Calculated properties

Task: estimate the a learned potential, harmonic, on a structure that the potential relaxed and DFT didn't result for Hf2(CN2)N2 (P-3m1).
Answer: lowest Γ-point optical phonon frequency from a machine-learned potential (negative if imaginary) 116 1/cm, maximum phonon frequency at Γ from a machine-learned interatomic potential (no NAC) 2093 1/cm, lowest phonon frequency at cell-doubling wavevectors from a machine-learning potential (negative if imaginary) 15 1/cm, imaginary soft-mode frequency from an ML potential (most negative value, 0 if none) 0 1/cm, upper limit of the phonon spectrum predicted by an ML potential 2278 1/cm and average phonon frequency from a machine-learning interatomic potential 497 1/cm

Q: What does a learned potential, harmonic, on a structure that the potential relaxed and DFT didn't give for lanthanum strontium aluminate (P2<sub>1</sub>2<sub>1</sub>2<sub>1</sub>, #19)?
A: The lowest Γ-point optical phonon frequency from a machine-learned potential (negative if imaginary) is -45 1/cm, the maximum phonon frequency at Γ from a machine-learned interatomic potential (no NAC) is 828 1/cm, the lowest phonon frequency at cell-doubling wavevectors from a machine-learning potential (negative if imaginary) is 17 1/cm, the imaginary soft-mode frequency from an ML potential (most negative value, 0 if none) is -45 1/cm and the upper limit of the phonon spectrum predicted by an ML potential is 842 1/cm.

Q: What does a learned potential, harmonic, on a structure that the potential relaxed and DFT didn't give for Ba<sub>3</sub>In<sub>2</sub>O<sub>5</sub>Te (P4/mmm, #123)?
A: The lowest Γ-point optical phonon frequency from a machine-learned potential (negative if imaginary) is 54 1/cm, the maximum phonon frequency at Γ from a machine-learned interatomic potential (no NAC) is 729 1/cm, the lowest phonon frequency at cell-doubling wavevectors from a machine-learning potential (negative if imaginary) is 29 1/cm, the imaginary soft-mode frequency from an ML potential (most negative value, 0 if none) is 0 1/cm, the upper limit of the phonon spectrum predicted by an ML potential is 758 1/cm and the average phonon frequency from a machine-learning interatomic potential is 225 1/cm.

Q: What does a learned potential, harmonic, on a structure that the potential relaxed and DFT didn't give for NbO<sub>12</sub>P<sub>2</sub>SSc (Cc, #9)?
A: The lowest Γ-point optical phonon frequency from a machine-learned potential (negative if imaginary) is 24 1/cm, the maximum phonon frequency at Γ from a machine-learned interatomic potential (no NAC) is 1367 1/cm, the lowest phonon frequency at cell-doubling wavevectors from a machine-learning potential (negative if imaginary) is 7 1/cm, the imaginary soft-mode frequency from an ML potential (most negative value, 0 if none) is 0 1/cm, the upper limit of the phonon spectrum predicted by an ML potential is 1367 1/cm and the average phonon frequency from a machine-learning interatomic potential is 518 1/cm.